Simulation summary

AM05 predicts that PdNi in #187 (-1.5% isotropic strain within the (10$\bar{1}$0) plane) has a magnetic moment of 0.54 μB/atom.

DFT (LDA) predicts that rock-salt erbium antimonide ((111) plane strained biaxially by +2%, remaining dimensions unchanged) has a magnetic moment of 1.32 μB/atom.

SCAN gives AlTiSm₂O₆ in No. 123 (at 4.5 GPa) a magnetic moment of 1.10 μB/atom.

DFT (LDA) predicts that Ca$_{2}$TiCrO$_{6}$ in #123 has a magnetic moment of 0.20 μB/atom.

TPSS predicts that hexagonal FeNiGe has a magnetic moment of 0.82 μB/atom.

SCAN gives CaCo2As2 in I4/mmm a magnetic moment of 0.31 μB/atom.

DFT-PBEsol gives VSn$_{2}$ in #181 (+1.2% uniaxial deformation along [0001]) a magnetic moment of 0.18 μB/atom.

DFT-r2SCAN gives NaLiFe$_{2}$F$_{6}$ in #38 (in the ferromagnetic phase) a magnetic moment of 0.80 μB/atom.

DFT-PBE gives chromium(II,III) fluoride (Cr$_{2}$F$_{5}$) in #15 (-1.5% uniaxial deformation along [010]) a magnetic moment of 1.00 μB/atom.

DFT-PBE predicts that Hf$_{2}$Ni$_{3}$Si$_{4}$ in #64 has a magnetic moment of 0.00 μB/atom.

DFT-PBEsol predicts that Mn2PdZn in P4/mmm has a magnetic moment of 0.00 μB/atom.

DFT-PBE predicts that Ca$_{4}$Al$_{2}$Mn$_{2}$O$_{11}$ in #123 (remark: not the ground state) has a magnetic moment of 0.32 μB/atom.

DFT (LDA) gives MnCoPdNi in #25 (+2% isotropic strain within the (010) plane) a magnetic moment of 1.49 μB/atom.

AM05 predicts that FeCo$_{3}$ in #123 (+1% isotropic strain within the (100) plane) has a magnetic moment of 1.89 μB/atom.

DFT-PBEsol gives Sr$_{2}$Mn$_{2}$ZnSn$_{3}$ in #107 a magnetic moment of 0.75 μB/atom.

DFT-PBEsol predicts that La$_{2}$CoCuSb$_{4}$ in #115 (+0.75% isotropic strain within the (001) plane) (remark: doubtful) has a magnetic moment of 0.09 μB/atom.

DFT-PBEsol gives Heusler MnRu$_{2}$Si (+3% isotropic strain within the (001) plane) a magnetic moment of 0.75 μB/atom.

DFT-PBE gives HfVAsP in #44 (at the lattice parameters of TaVAsP) a magnetic moment of 0.09 μB/atom.

PBE+D3(BJ) gives BiVS$_{4}$ in #187 (+2.4% strain along [11$\bar{2}$0], no Poisson relaxation) a magnetic moment of 0.15 μB/atom.

DFT-PBEsol predicts that Sr$_{2}$RuTiO$_{6}$ in #123 (remark: doubtful) has a magnetic moment of 0.06 μB/atom.

DFT-PBE predicts that MoCr$_{3}$O$_{8}$ in #65 has a magnetic moment of 0.67 μB/atom.

DFT-r2SCAN predicts that vanadyl molybdate (VMoO$_{5}$) in #85 (-1.2% isotropic strain within the (001) plane) has a magnetic moment of 0.14 μB/atom.

DFT-PBE gives TiRuO$_{4}$ in #14 a magnetic moment of 0.11 μB/atom.

PBE+U gives Cs2Mn2Pb2O7 in P-3m1 a magnetic moment of 0.46 μB/atom.

DFT-PBE predicts that HfMn$_{6}$Ga$_{4}$Al$_{2}$ in #71 has a magnetic moment of 0.65 μB/atom.

DFT-PBE predicts that MnCoNi$_{6}$ in #123 has a magnetic moment of 1.09 μB/atom.

DFT-PBEsol gives AgInFe$_{2}$Te$_{4}$ in #121 a magnetic moment of 0.00 μB/atom.

DFT-PBE predicts that ScCoSi in Pnma has a magnetic moment of 0.00 μB/atom.

DFT-PBEsol gives FeNi3B2 in Fmm2 (+0.75% biaxial strain in the (100) plane) a magnetic moment of 0.38 μB/atom.

DFT-PBE predicts that NiO in R-3m (+3% biaxial strain in the (0001) plane) has a magnetic moment of 0.00 μB/atom.

DFT-PBEsol predicts that samarium monosulphide (SmS) in #225 (+1% uniaxial deformation along [110]) has a magnetic moment of 2.93 μB/atom.

DFT-r2SCAN gives MnVP$_{2}$ in #164 a magnetic moment of 0.47 μB/atom.